Calculated properties

## aqueous cleavage of the Ge-O bond of Ge(OH)3-OSiH3 (a cluster model of SiGe's oxide) by oxalic acid, 3 extra explicit H2O, [etchant] = 1 M, associative pathway
LC-ωPBE-D3(BJ)/SMD//B3LYP-D4 results
remark: this method missed its lab check
maximum Gibbs energy rise from the reactants or any minimum to a later transition state at 25 °C: 54.8 kJ/mol
log10(k_Eyring/s⁻¹) per bond at 25 °C with 1 mol/L etchant: 3.2

## bare Mo(110), N atom (bonded to 2 C and Ta) of intact adsorbed Ta(NtBu)(NEt2)3, coverage 0.65 per nm²
r²SCAN ΔSCF on r²SCAN+rVV10 geometries results
remark: not checked against measurements
core-level N 1s binding-energy shift (relative to N bonded to 2 C and Ta in gaseous Ta(NtBu)(NEt2)3, after adding the adsorbate-free surface's work function): -0.27 eV
initial-state part of the N 1s shift (relative to N bonded to 2 C and Ta in gaseous Ta(NtBu)(NEt2)3, after adding the adsorbate-free surface's work function): 1.42 eV
final-state (screening) part of the N 1s shift (relative to N bonded to 2 C and Ta in gaseous Ta(NtBu)(NEt2)3, after adding the adsorbate-free surface's work function): -1.69 eV

## Mg-Ge co-doped h-BN-like GaN (12.5% Mg, 12.5% Ge of cation sites), constrained to be planar, fully relaxed, single Ga36Mg6Ge6N48 SQS
DFT-r2SCAN results
remark: not checked against measurements
cell length a: 3.333 Å
c: 4.638 Å

## quartz (SiO2) (space group P3_221), C-on-Si substitution paired with a Li interstitial defect, charge 0, spin 1/2, about C1 symmetry, nucleus: Si with 4 O at 1.61 to 1.62 Å, 2.92 Å from the atom with the most spin
PBEsol on HSE06 geometries results
remark: the isotropic part lacks core polarization
Si-29 contact hyperfine constant: -16.5 MHz
axial component b of the ²⁹Si hyperfine tensor (A∥ = a + 2b): -2.49 MHz

## In-Ga-Zn oxide (amorphous, 1:1:2 metal atomic ratio), Ga atom (bonded to 4 O; 2.71 Å from the defect) at an O vacancy holding two H (charge +2; as one H on metal and a hydroxyl; the missing O was bonded to 2 In and 2 Zn; nearest metals Zn at 1.9 Å, In at 2.2 Å, In at 2.5 Å, Zn at 2.6 Å and Ga at 3.3 Å)
DFT-r2SCAN results
remark: not checked against measurements; a learned potential made the glass; without the cell's charged background, about 0.2 eV higher per unit of positive charge; with the core hole its sign may differ
Ga 1s binding energy shift without final-state effects, relative to the Ga average in the defect-free film: -0.09 eV
initial-state Ga 1s core-level shift (CLS) from the same atom's binding energy in the pristine structure: 0.10 eV

## In-Ga-Zn oxide (amorphous, 1:4:1 metal atomic ratio), Ga atom (bonded to 5 O at 1.86 to 2.07 Å), sample 7, generated by quenching, no defect introduced
LAK on r²SCAN geometries results
remark: such values missed their lab check; a learned potential made the glass
nuclear quadrupole coupling constant C_Q of ⁷¹Ga: -14.4 MHz

## zircon-type HfSiO4, Bi-on-Hf substitution, μ_tot(q = +1) = 0 μB, μ_tot(q = 0) = 1 μB
HISS results
remark: this method missed its lab check
transition level ε(+/0) measured from the VBM: 2.45 eV
donor ionization energy (+/0): 5.76 eV

## monoclinic Ga2O3, Be-on-Ga substitution paired with a C-on-O substitution, charge 0, spin 1/2, on the Ga site with 4 O at a mean 1.84 Å and the O site with 3 Ga at a mean 1.87 Å, about C1 symmetry, nucleus: O with 1 C at 1.47 Å and 3 Ga at 1.99 to 2.23 Å, 1.47 Å from the atom with the most spin
PBEsol on HSE06 geometries results
remark: this charge is never the stable one
a_iso(¹⁷O): -4.12 MHz
electron–nuclear dipolar coupling constant T for ¹⁷O (A∥ = A_iso + 2T): -9.02 MHz
¹⁷O CQ: -6.16 MHz
integrated spin magnetization in the atom's Voronoi volume: 0.053 electrons